Simulation summary

According to RPBE//rev-vdW-DF2, MoF5* on the Mo/N-terminated β-Mo2N(001) surface (remark: the same calculation in rev-vdW-DF2 missed its lab check) has an adsorption energy (negative if bound) of -3.96 eV and a formation energy (against Mo(s), HF(g) and H2(g)) of -4.63 eV.

According to B3LYP-D4/C-PCM with no outer waters, aqueous [VF7]²⁻ (pentagonal bipyramidal, singlet) has a shortest bond length from V to F of 1.798 Å and a longest bond length from V to F of 1.895 Å.

At the harmonic transition-state theory on optB88-vdW//rev-vdW-DF2 level, the reaction CH2C(O)CHC(CH2)O* → CH2C(O)CHC(CH)O* + H* on Ru(10-11) (remark: the same calculation in rev-vdW-DF2 missed its lab check on barriers) shows a log10 of the forward rate constant in s⁻¹ (200 °C) of 4.5, a log10 of the forward rate constant in s⁻¹ (300 °C) of 6.0, a log10 of the forward rate constant in s⁻¹ (400 °C) of 7.1 and a log10 of the backward rate constant in s⁻¹ (300 °C, per site at unit coverages) of 7.0.

At the DLPNO-CCSD(T)/CBS//B3LYP-D4 plus ωB97M-V/SMD solvation with no outer waters and a literature proton hydration energy level, the acid dissociation [Ti(C6H4O2)(OH)2(H2O)2] ⇌ [Ti(C6H4O2)(OH)3(H2O)]⁻ + H⁺ in water (ligand, in any protonation state: catecholate) (remark: the same calculation in ωB97M-V/SMD missed its lab check; the method's mean absolute error on like measurements is 4.4 log units) shows a pKa at 25 °C of 5.3.

According to PBE0-D3(BJ), gaseous Zn(vinyl)Cl has a Zn-C distance (centre to ligand) of 1.896 Å, a Zn-Cl distance (centre to ligand) of 2.085 Å, an intrinsic atomic orbital charge on the central Zn of 1.24 e and a Bader charge on the central Zn of 0.95 e.

At the HSE06 + Boltzmann transport with a constant mean free path level, ScRhGe (Pnma) (r2SCAN structure, axes b < a < c) (remark: the same calculation in r2SCAN missed its lab check; the mean Hall coefficient's sign depends on the scattering that is assumed) shows an ordinary weak-field Hall coefficient at 295 K (negative if electron-like) (field along a) of 3.75 ×10⁻¹⁰ m³/C, an ordinary weak-field Hall coefficient at 295 K (negative if electron-like) (field along b) of 0.118 ×10⁻¹⁰ m³/C, an ordinary weak-field Hall coefficient at 295 K (negative if electron-like) (field along c) of -8.02 ×10⁻¹⁰ m³/C and an ordinary weak-field Hall coefficient at 295 K (negative if electron-like) (averaged over directions) of -1.38 ×10⁻¹⁰ m³/C.

At the transition-state theory on optB88-vdW//r2SCAN+rVV10 level, HfCl4 adsorbed on a full inhibitor layer of pivalic acid (bound by tBuCOOH + OH* → C5H9O2* + H2O; 2.8 per nm²) on a-SiO2 slab with 4.1 surface OH per nm² (1.45 nm² surface unit cell) (remark: not checked against measurements; one patch of a glass that a learned potential made; the slab has a lower form; with estimated vibrations) shows a Arrhenius activation energy of molecular desorption (250 °C) of 1.17 eV, a log10 of the rate constant of molecular desorption in s⁻¹ (150 °C) of 3.9, a log10 of the rate constant of molecular desorption in s⁻¹ (250 °C) of 6.6 and a log10 of the rate constant of molecular desorption in s⁻¹ (350 °C) of 8.4.

At the optB88-vdW//rev-vdW-DF2 level, decomposition of adsorbed CF2C(O)CC(CF3)O to adsorbed CF3C(O)CCO and adsorbed CF2 on the Ir(211) surface (remark: the same calculation in rev-vdW-DF2 missed its lab check) shows an activation barrier from the adsorbed reactant of 0.65 eV.